Computed values

A surface Si atom (bonded to 2 Si and 4 Ti, and to Ti of the adsorbate; 0.1 Å below the adsorbate-free surface's top heavy atom) beside reacted TiCp(NMe2)3 (split into C6H18N3Ti (on Si and Ti) and C5H5 (on Ti)) on bare (001) surface of C54-TiSi2 (surface coverage 0.64 nm⁻²) was studied in r2SCAN+rVV10 (remark: the thin slab distorts; the surface is metastable, as it has a lower form; other products may be lower), where its smallest bonded Si–Si distance equals 2.44 Å, its longest Si–Si bond length equals 2.56 Å, its shortest Si-Ti bond distance equals 2.57 Å, its maximum bond distance r_max(Si–Ti) equals 2.79 Å and its distance from surface Si to the bonded Ti atom of the adsorbate equals 2.72 Å.